First-principles data

| Formula | Case | Method | Remark | Result |
|---|---|---|---|---|
| 1 ML H(fcc)/Ru(0001) | N atom (in C10H31N5Ta, which has no bond to the surface; bonded to 2 C and Ta; N-C 1.44 to 1.45 Å, N-Ta 2.02 Å) of reacted Ta(NMe2)5 (turned into C10H31N5Ta (with H from the slab, with no bond to the surface)), adsorption density 0.99 nm⁻² | r2SCAN ΔSCF on r2SCAN+rVV10 geometries | not checked against measurements; other products may be lower | initial-state part of the N 1s shift (relative to N bonded to 2 C and Ta in gaseous Ta(NMe2)5, a mean over 5 such atoms, after adding the adsorbate-free surface's work function) 2.80 eV |
| (2×2) phase of fcc-site O on Ir(111) at 1/4 ML coverage | N atom (bonded to 2 C and Ta; N-C 1.45 to 1.46 Å, N-Ta 2.04 Å; one of 2 alike) of intact adsorbed Ta(NMe2)5, adsorption density 0.98 nm⁻² | r2SCAN ΔSCF on r2SCAN+rVV10 geometries | not checked against measurements; at best metastable, as a reacted form is lower | initial-state part of the N 1s shift (relative to N bonded to 2 C and Ta in gaseous Ta(NMe2)5, which has several such atoms, after adding the adsorbate-free surface's work function) 2.10 eV |
| TiN(111) with a complete NH monolayer at the would-be N positions | N atom (in C4H12NSi; bonded to 2 C and Si) of the adsorbed product of the step N-H* + SiH2(NEt2)2 → N-SiH2(NEt2)* + HNEt2, adsorption density 1.08 nm⁻² | r2SCAN ΔSCF on r2SCAN+rVV10 geometries | not checked against measurements; an idealized termination; the product may have lower forms | initial-state part of the N 1s shift (relative to N bonded to 2 C and Si in gaseous SiH2(NEt2)2, after adding the adsorbate-free surface's work function) -0.44 eV |
| clean Al(111) | N atom (bonded to 2 C and Hf, and to Al of the surface) of intact adsorbed HfCp(NMe2)3, adsorption density 0.91 nm⁻² | r2SCAN ΔSCF on r2SCAN+rVV10 geometries | not checked against measurements | initial-state part of the N 1s shift (relative to N bonded to 2 C and Hf in gaseous HfCp(NMe2)3, a mean over 3 such atoms, after adding the adsorbate-free surface's work function) 2.46 eV |